Simulation summary

* reaction Ni(dmap)2* → Ni(CH3N(CH3)CH2C(CH3)O)(dmap)* + H* on Ni/Si-terminated NiSi(111) precovered with 3.9 CH3 per nm², 1.54 nm² cell, dmap: 1-dimethylamino-2-propoxide: r²SCAN+rVV10//rev-vdW-DF2 (remark: the same calculation in rev-vdW-DF2 missed its lab check on clean surfaces' barriers; the barrier may be far too high, as the path may not begin at the reactant's lowest pose; the layer rearranges into a higher form than its reference, and a lower one may exist) apparent activation barrier, referenced to the gas-phase reactant 0.60 eV
* the reaction Ru(acac)3* → Ru(acac)2* + acac* on Ru(0001) precovered with 5.7 CO per nm², 1.59 nm² cell, acac: acetylacetonate: r²SCAN+rVV10//rev-vdW-DF2 (remark: the same calculation in rev-vdW-DF2 missed its lab check on clean surfaces' barriers; the path may rise further; any barrier to entering the layer is left out; only an estimate, as no saddle converged) apparent activation barrier, referenced to the gas-phase reactant -2.66 eV